formula & symmetry & system & theory & D(E) averaged from about 0.4 eV below to about 0.4 eV above EF [states/eV per atom] \\
\hline
Ca-Mg-Pd compound Ca3MgPd8 & Cm & Mg_Pd^× center (site 3 of 4), 36-atom cell & PBEsol & 0.502 \\
HfTa2Sn & P21/m & - & r2SCAN & 0.692 \\